{"formula": "Al₂O₃ on (0001)-oriented Al₀.₂₅Ga₀.₇₅N", "case": "added S atom (bonded to 3 Al at 2.23 to 2.25 Å; 0.7 Å into the Al0.25Ga0.75N from the interface at the N face (000-1) of Al0.25Ga0.75N) at an N dangling bond (backed by three Al) with S in place of the N (charge 0; 0.7 Å into the Al0.25Ga0.75N from the interface at the N face (000-1) of Al0.25Ga0.75N) in a stack", "xc": "HSE06 ΔSCF", "remark": "atoms' shifts narrowly missed their lab check; one small model of the interface; the glass has partly ordered", "S 2p3/2 BE referenced to the Al₀.₂₅Ga₀.₇₅N VBM (calibrated to a single experimental peak) [eV]": 159.75}
{"formula": "Si₀.₅Ge₀.₅(100)-(2×1) slab whose dimer atoms each carry one H", "case": "S atom (bonded to Si and Ge of the surface) of adsorbed atomic S, at a coverage of 0.82/nm²", "xc": "r²SCAN ΔSCF on r²SCAN+rVV10 geometries", "remark": "its lab check passed, but had no case like this; one random arrangement of the alloy; a bond of the surface opens", "BE(S 2p3/2) relative to E_vac of the surface prior to adsorption (single-line experimental calibration) [eV]": 166.31}
{"formula": "amorphous InGaZnO₄ with an amorphous Al₂O₃ overlayer", "case": "added S atom (bonded to 3 O at 1.51 to 1.61 Å; 2.3 Å into the amorphous InGaZnO4 from the interface) at an O vacancy with added S (charge +6; 2.3 Å into the amorphous InGaZnO4 from the interface) in a stack", "xc": "r²SCAN ΔSCF on HSE06 geometries", "remark": "atoms' shifts narrowly missed their lab check; one small model of the interface; includes a wider rearrangement of the stack; an unsure alignment; atoms move off their sites; the passivant doesn't stay bonded at the defect", "S 2p3/2 peak position (binding energy, amorphous InGaZnO₄ VBM at zero, calibrated to one experimental peak) [eV]": 167.10}
{"formula": "bare Co(0001) slab", "case": "S atom (bonded to 2 C, and to Co of the surface) of intact adsorbed thiophene, at a coverage of 1.19/nm²", "xc": "r²SCAN ΔSCF on r²SCAN+rVV10 geometries", "remark": "its lab check passed, but had no case like this; at best metastable, as a reacted form is lower", "binding energy of the S 2p3/2 photoemission line (zero at the Fermi level, calibrated using one measured line) [eV]": 163.45}
{"formula": "bare θ-TaN(0001), ending in Ta", "case": "S atom (bonded to 3 Ta of the surface) of reacted EtSH (split into C2H5 (on Ta), S (on Ta) and H (on Ta)), coverage 1.12 per nm²", "xc": "PBEsol ΔSCF on r²SCAN+rVV10 geometries", "remark": "its lab check passed, but had no case like this; the surface is metastable, as it has a lower form; other products may be lower", "binding energy of the S 2p3/2 photoemission line (zero at the Fermi level, calibrated using one measured line) [eV]": 161.68}
{"formula": "bare Mo(110) slab", "case": "S atom (bonded to 2 O, and to Mo of the surface) of intact adsorbed SO2, at a coverage of 0.89/nm²", "xc": "RPBE ΔSCF on r²SCAN+rVV10 geometries", "remark": "at best metastable, as a reacted form is lower", "binding energy of the S 2p3/2 photoemission line (zero at the Fermi level, calibrated using one measured line) [eV]": 164.18}
{"formula": "clean (-111)-oriented monoclinic HfO₂ surface", "case": "S atom (in CH3S; bonded to C, and to 2 Hf of the surface; accepting an H bond from O) of reacted MeSH (split into CH3S (on Hf) and H (on O)), at a coverage of 0.76/nm²", "xc": "r²SCAN ΔSCF on r²SCAN+rVV10 geometries", "remark": "its lab check passed, but had no case like this; other products may be lower", "BE(S 2p3/2) relative to E_vac of the surface prior to adsorption (single-line experimental calibration) [eV]": 166.78}